formula, case, method, remark, harmonic wavenumber [cm-1]
a-SiO2 (4.1 OH/nm²), "band of the bend of OH bonded to Si (mixed with the bend of OH bonded to Ru and Si; Si-O stretch of OH bonded to Si; the higher in wavenumber of 2 such; one mode per cell) at the reacting site before the step O-H* + O-Ru(C5H5)* → (O)2Ru* + CpH (earlier: RuCp2 binds at O-H and loses Cp as CpH), supercell cross-section 1.5 nm²", r²SCAN+rVV10, "such values missed their lab check in r2SCAN+rVV10; one small patch, and a learned potential made the glass", 992